We ran DFT-r2SCAN on Ti2CrRu in P4/mmm and found that its Im ε_inter at ħω = 0.5 eV is 26, its Im ε_inter at ħω = 0.75 eV is 16, its Im ε_inter at ħω = 1 eV is 12, its Im ε_inter at ħω = 1.25 eV is 18, its Im ε_inter at ħω = 1.5 eV is 25 and its Im ε_inter at ħω = 2 eV is 30. When CaPt₂O₆ in P3̄1m, trigonal is calculated with DFT-r2SCAN, the Im ε_inter at ħω = 3 eV is 2.3 and the Im ε_inter at ħω = 5 eV is 4.8. When MgZr₄Rh₅ in P4/mmm, tetragonal is calculated with DFT-r2SCAN, the Im ε_inter at ħω = 0.5 eV is 61, the Im ε_inter at ħω = 0.75 eV is 46, the Im ε_inter at ħω = 1 eV is 30, the Im ε_inter at ħω = 1.25 eV is 22, the Im ε_inter at ħω = 1.5 eV is 17 and the Im ε_inter at ħω = 2 eV is 12. When MgPt₁₂B₄ in Im3̄, cubic is calculated with DFT-r2SCAN, the Im ε_inter at ħω = 3 eV is 15 and the Im ε_inter at ħω = 5 eV is 10.